Computed values

HfMgO₆PbZr (space group I4̄, tetragonal) was studied in PBEsol (remark: doubtful), where its me* equals 0.46 m0.
Within PBE, Sc7InN8 (space group P2/m) (-1.2% uniaxial strain along [001]) (remark: doubtful) is found to have a me* of 0.26 m0.
Within r2SCAN, aluminium trichloride (space group C2/m, monoclinic) (at 2 GPa) is found to have a me* of 0.82 m0.
Within WC, Na3As-type trisodium antimonide (+1.5% (0001) biaxial strain) is found to have a me* of 0.06 m0.
Within PBE, ilmenite-type magnesium titanium trioxide (ε_[112̄0] = -3%, uniaxial) (remark: doubtful: the k-points may have missed a band edge, or a crossing of bands) is found to have a me* of 3.25 m0.
Within GLLB-SC, AlGaIn₂O₆ (space group R3, rhombohedral) (-3% (0001) biaxial strain) is found to have a me* of 0.30 m0.
Within PBE, O₄TiZr (space group R3̄m, rhombohedral) (at 3 GPa) is found to have a me* of 0.98 m0.
AlInN₂ (space group P3m1, trigonal) was studied in PBEsol, where its me* equals 0.14 m0.
Within PBE, tetragonal barium metatitanate (space group P4mm, tetragonal) (ε_[001] = +1%, uniaxial) (remark: doubtful) is found to have a me* of 0.66 m0. As measured, BaTiO3 (P4mm) has an electron mass of 6.5 m_e (n-type).
Hf₂O₈TiZr (space group P2/m, monoclinic) (ε_[001] = +1.5%, uniaxial) was studied in r2SCAN (remark: doubtful), where its me* equals 1.64 m0.
C₂SiTi (space group P3m1, trigonal) (+1.5% (0001) biaxial strain) was studied in r2SCAN (remark: doubtful), where its me* equals 0.92 m0.
HfO₈Si₂Zr (space group I4̄, tetragonal) (ε_[001] = -2%, uniaxial) was studied in PBEsol (remark: doubtful), where its me* equals 6.26 m0.